Simulation summary

crystal, space group, case, method, remark, calculated VBM–CBM gap [eV]
Rh3PO7, R3m, on the lattice of Co3PO7, HSE06, -, 0.00
Li2SiSeO6, R3, on the lattice of Li2SiTeO6, PBE0+SOC, -, 5.44
CaNb2S6, C2/m, -, HSE06, -, 1.73
Cd2Mg3S3Se2, Imm2, -, SCAN, -, 2.30
Cu2MgCl4, Aem2, -, r2SCAN0, -, 3.86
ScTi2AsO6, R3, -, HSE06, -, 0.00
HgCN2, P21/c, -1.5% biaxial strain in the (001) plane, HSE06, -, 3.08
AuBSe2, I-42d, -, evGW0@PBEsol, -, 1.37
CrMnSb2O8, Cmmm, +2.25% shear strain between [010] and [100], AM05, -, 0.00
ordered PbSe0.5Te0.5, -, two-dimensional structure, GW (G0W0@PBE), "doubtful: differences from other cells or methods may come from unequal k-meshes, smearings or other settings", 1.37
Na2Nb2Se3Te, P3m1, -, DD-r2SCANH, -, 0.99
MgCdZn4Se6, P3m1, -, HSE06, -, 2.03
Zn2SnPbAs4, Ama2, on the lattice of Zn2SnGeAs4, MS-PBEl, -, 0.00
CsRhS2, R3m, -, r2SCAN, -, 1.36
AgAuZnSiS4, I-4, +2% biaxial strain in the (001) plane, BLYP, -, 0.75
Ba2Sr4N3H3, C2/m, "+1.5% biaxial strain in the (010) plane, other dimensions held", r2SCAN, -, 2.03